Compound	Symmetry	Theory	CBM effective mass [m0]
lithium aluminum selenide	I-42d, No. 122	DFT (r2SCAN)	0.41